First-principles data

| Compound | Case | Functional | Remark | Result |
|---|---|---|---|---|
| bromine at the coincidence-lattice interface of copper (111) with the nitrogen-terminated (111) face of TiN | substitutional solute on the Cu sublattice at 0.8 Å from the interfacial plane, 0.66 nm² per solute, 4:3 supercell matching, rotation 30°, in-plane strain in TiN of -2.4% and -2.4% | r²SCAN | not checked against measurements; an idealized interface, with no sites tried inside the TiN | solute binding energy relative to a substitutional site in bulk Cu, negative if bound -0.11 eV |
| Sb at the Cu(111)/Ru(0001) coincidence interface | Γ = 1/0.72 atoms/nm², 13:12 interface supercell, twisted by 16.1°, Ru lattice strained -2.7% and -2.7% | PBEsol | not checked against measurements; an idealized interface, with no sites tried inside the Ru | lowest segregation energy, referenced to a substitutional site in bulk Cu (negative values favour segregation) -0.46 eV |
| Ar at the Σ13 (320)[001] symmetric tilt grain boundary in fcc Cu | substituting for Cu 0.7 Å from the boundary plane, one solute atom per 0.69 nm² | r²SCAN | this method missed its lab check | solute binding energy relative to a substitutional site in bulk Cu, negative if bound -1.06 eV |
| Br segregant at the coincidence interface between Cu(111) and β-Si3N4(0001) | substitutional solute on the Cu sublattice at 0.8 Å from the interfacial plane, 0.50 nm² per solute, 9:1 supercell matching, rotation 0°, in-plane strain in Si3N4 of -0.3% and -0.3% | r²SCAN | not checked against measurements; an idealized interface, with no sites tried inside the Si3N4 | solute binding energy relative to a substitutional site in bulk Cu, negative if bound -1.25 eV |
| Zr at the coincidence interface of Cu(111) with Ta-terminated rock-salt TaN(111) | one solute atom per 0.72 nm², matched at 13:9 surface cells, rotated by 13.9°, TaN strained by -2.3% and -2.3% | RPBE | not checked against measurements; an idealized interface, with no sites tried inside the TaN; the partner has distorted | lowest segregation energy, referenced to a substitutional site in bulk Cu (negative values favour segregation) -0.48 eV |
| S at the coincidence interface of Cu(111) with W(110) | one solute atom per 1.11 nm², matched at 10:8 surface cells, rotated by 5.3°, W strained by -0.3% and -2.3% | RPBE | not checked against measurements; an idealized interface, with no sites tried inside the W | lowest segregation energy, referenced to a substitutional site in bulk Cu (negative values favour segregation) -0.64 eV |
| Cl segregant at the O-terminated Cu(111)/α-Al2O3(0001) coincidence interface | substituting on the most compressed Cu site, one solute atom per 0.72 nm², matched at 13:4 surface cells, rotated by 13.9°, Al2O3 strained by -4.2% and -4.2% | r²SCAN | not checked against measurements; an idealized interface, with no sites tried inside the Al2O3; the host has moments that may be an artifact; the solute relaxes over 1 Å off that site | solute binding energy relative to a substitutional site in bulk Cu, negative if bound 0.29 eV |
| In at the coincidence interface of Cu(111) with Ti(0001) | one solute atom per 0.66 nm², matched at 4:3 surface cells, rotated by 30°, Ti strained by -0.6% and -0.6% | RPBE | not checked against measurements; an idealized interface, with no sites tried inside the Ti | lowest segregation energy, referenced to a substitutional site in bulk Cu (negative values favour segregation) -0.14 eV |